an ordered In0.5Ga0.5P0.5As0.5(0 1 0) slab in Cm (6.2 Å thick) was studied in HSE06@PBE, where its E_vac − E_CBM equals 4.11 eV. Within PBEsol, ordered ZnTe0.25Se0.5S0.25 in P-42m is found to have a V/N of 22.9 Å^3/atom. HfIr3Co2RhAs4 in Amm2 was studied in r2SCAN, where its electronic DOS in a window of about ±0.4 eV centered on the Fermi energy equals 0.571 states/eV per atom. The point defect P_O (site 1 of 2) in ordered Sn0.5Si0.5O2 in C222_1 (with 12.5% phosphorus) was studied in PBEsol, where its cell parameter a equals 7.563 Å, its unit-cell edge length b equals 7.669 Å, its lattice constant c equals 7.472 Å, its ⟨d_NN⟩ at the dopant site equals 2.238 Å and its relative change in mean atomic volume equals 10.36 %. Within r2SCAN, the neutral point defect V_F in cubic perovskite barium lithium fluoride (40 atoms per supercell) is found to have a M_tot per cell of 1 μ_B and a largest on-site spin moment of 0.026 μ_B. PtSeTe in P-3m1 was studied in PBEsol, where its enthalpy of formation equals -0.39 eV per atom. a D011 nickel trialuminide(0 1 0) slab (11.1 Å thick) was studied in PBEsol, where its electronic DOS in a window of about ±0.2 eV centered on the Fermi energy equals 0.361 states/eV per atom. a zinc-blende Si0.5Ge0.5(1 1 0) slab (film thickness: 6.0 Å, termination: H) was studied in PW91, where its computed E_gap equals 1.64 eV. Experiment gives Si0.5Ge0.5 (alloy, amorphous) an optical gap of 1.43 eV (film, hydrogenated a-Si,Ge:H, about 50 at.% Ge, magnetron sputtered, Tauc plot).